crystal  system  theory  remark  result
interstitial O in amorphous In-Zn oxide (In:Zn = 1:3)  at a site where it rests at charge 0 as a peroxide ion, with O bonded to Zn at 1.98 Å, Zn at 2.04 Å, Zn at 2.42 Å, and O bonded to Zn at 1.98 Å, Zn at 2.04 Å  HSE  a learned potential made the glass; not checked against measurements, and a related check on crystals missed; a single hole may be bound too weakly; one site in one model  U_eff -1.51 eV
Si<sub>0.5</sub>Ge<sub>0.5</sub>(100)-(2×1), with one Cl on each dimer atom  etch step (*Ge)(*GeCl)(*Si)SiCl + HCl(g) → (*Ge)(*Si)SiCl2 + *GeHCl (HCl breaking the Si-Ge dimer bond), surface area of 1.22 nm² per cell  r2SCAN+rVV10  not checked against measurements; one random arrangement of the alloy  adsorption energy of the unreacted molecule (negative = exothermic) -0.16 eV; reaction energy relative to the separated reactants -0.14 eV
the reaction CH2C(CH2)CHO* → CH2C(CH2)CO* + H* on Ru(10-11)  -  r2SCAN+rVV10//rev-vdW-DF2  the same calculation in rev-vdW-DF2 missed its lab check  E<sub>TS</sub> − E<sub>IS</sub>, with the adsorbed reactant as initial state 0.48 eV
atomic Cl adsorbed on graphite(0001)  θ = 0.77 nm⁻²  r2SCAN+rVV10  -  distortion energy of the surface on adsorption 0.02 eV; interaction energy of the deformed adsorbate and surface -0.91 eV; E<sub>ads</sub>,nl (nonlocal dispersion part of the adsorption energy) -0.12 eV; ΔE<sub>ZPE</sub> on adsorption 0.01 eV